Simulation summary

formula & system & method & remark & result \\
\hline
monoclinic gallium sesquioxide & Mg(Ga)–V(Ga) complex, on the Ga site with 4 O neighbours at a mean 1.84 Å and the Ga site with 6 O neighbours at a mean 2.00 Å, net spin 2 μB at charge -2 and 1 μB at charge -3, in a metastable form at charge -2 & DD-r2SCAN & the pair isn't bound at some charges; an unsure charge correction; its two charges lie on unlike sites; from an extrapolated curve; such barriers missed their lab check, and real ones can be far lower & classical capture barrier from the configuration-coordinate curves (electron capture at charge -2) 0.26 eV \\
the gas-phase dissociative electron attachment e⁻ + Co(SiH3)(CO)4 → Co(SiH3)(CO)3⁻ (rearranged) + CO & - & ωB97M-V//ωB97X-D3(BJ) & not checked against measurements; the double hybrid and the other functionals disagree & thermochemical threshold energy at 0 K -0.68 eV \\